First-principles data

- Sn2PaRb3S6 (C2/m, monoclinic): r²SCAN+rVV10 ΔEf -1.33 eV/atom
- Ac2TlNaTe4 (P2/m, monoclinic): r²SCAN+rVV10 electron effective mass 0.53 m₀
- wurtz-kesterite FeAg2SiS4: r2SCAN band gap pressure coefficient -14.9 meV/GPa, calculated derivative of the band gap with respect to ln V 0.98 eV, calculated dE_g^dir/d ln V 0.78 eV, volume scaling exponent of the magnetic moment 0.11, bulk modulus (K) 65.6 GPa
- SnInTi4N2 (P-6m2, hexagonal): r2SCAN elastic constant C11 245 GPa, elastic constant C12 76.9 GPa, elastic constant C13 115 GPa, elastic constant C33 266 GPa, elastic constant C44 98.9 GPa
- La2Ni3RuP4 (P-4m2): r2SCAN K0 142 GPa
- Rh9VTa2 (P4/mmm, tetragonal): r2SCAN Im ε_inter at ħω = 3 eV 30, Im ε_inter at ħω = 5 eV 8.5
- TaGeSi (P4/nmm, tetragonal): r2SCAN occupation n_3p per Si atom 2.8, band center ε_3p − EF of occupied Si states -4.19 eV
- C10H8I3N2Sb (P-1, triclinic): r²SCAN+rVV10 shifted to the HSE06 gap n (λ = 589 nm, E at 37° to b) 2.16, 589 nm refractive index for polarization 24° off the c-axis 2.32, real part of the refractive index at 589 nm with the electric field 32° off the a axis 2.48
- Ag2InGeS4 (I-4): r2SCAN occupation n_4d per Ag atom 9.8, band center ε_4d − EF of occupied Ag states -4.27 eV, occupation n_5s per In atom 1.0, band center ε_5s − EF of occupied In states -7.86 eV, occupation n_5p per In atom 1.5, occupation n_4s per Ge atom 1.6
- LaMn3Cr4O12 (Im-3): r²SCAN+U band gap pressure coefficient 6.7 meV/GPa, calculated derivative of the band gap with respect to ln V -1.46 eV, calculated dE_g^dir/d ln V -1.46 eV, volume scaling exponent of the magnetic moment 0.28, bulk modulus (K) 218 GPa
- YAlO3 (Pnma): r2SCAN r2SCAN band gap without spin-orbit coupling 6.26 eV
- Ba5Sn2P6 (Pbam): r²SCAN+rVV10 band gap pressure coefficient 4.2 meV/GPa, calculated derivative of the band gap with respect to ln V -0.18 eV, calculated dE_g^dir/d ln V -0.18 eV, bulk modulus (K) 42.8 GPa
- LiHo3Ge2O8F2 (C2/c): HSE06 (remark: 4f levels left out) calculated E_gap 6.18 eV
- ScHfZnAl (P4mm): r2SCAN Sc 3d partial density of states at the Fermi level per eV per Sc atom 0.68, Hf 5d partial density of states at the Fermi level per eV per Hf atom 0.46, Zn 3d partial density of states at the Fermi level per eV per Zn atom 0.008, Al 3p partial density of states at the Fermi level per eV per Al atom 0.072
- CsVO9S2 (P2_1/c, monoclinic): r2SCAN electric field gradient (EFG) Vzz at cesium nuclei -4.92 ×10²¹ V/m², ηQ(Cs) 0.90, unsigned quadrupole coupling constant (QCC) of Cs 0.408 MHz, highest NQR transition frequency for Cs 0.080 MHz, electric field gradient (EFG) Vzz at vanadium nuclei -3.48 ×10²¹ V/m², ηQ(V) 0.77
- Ga2Pt9W (P4/mmm, tetragonal): r2SCAN occupation n_5d per W atom 4.7, band center ε_5d − EF of occupied W states -4.27 eV, occupation n_5d per Pt atom 8.9, band center ε_5d − EF of occupied Pt states -3.86 eV, occupation n_4s per Ga atom 1.3, band center ε_4s − EF of occupied Ga states -7.24 eV